Simulation summary

With DD-r²SCAN, we obtain for a carbon antisite on the silicon site next to a nitrogen-on-carbon substitution in 4H-carborundum (in its lowest form at each charge) (remark: not checked against measurements) a charge-state transition level (+/0) referenced to the VBM of 1.80 eV, a pressure coefficient of the energy separation from the VBM up to the (+1/0) level of 8 meV/GPa and a ∂(E_CBM − ε(+1/0))/∂P of -5 meV/GPa.

With r²SCAN, we obtain for a strontium-on-hafnium substitution next to an oxygen vacancy in HfO2 (hafnium dioxide) (No. 29) (in its lowest form at each charge) (remark: not checked against measurements) a charge-state transition level (-/2-) referenced to the VBM of 4.14 eV, a pressure coefficient of the energy separation from the VBM up to the (-1/-2) level of 10 meV/GPa and a ∂(E_CBM − ε(-1/-2))/∂P of 1 meV/GPa.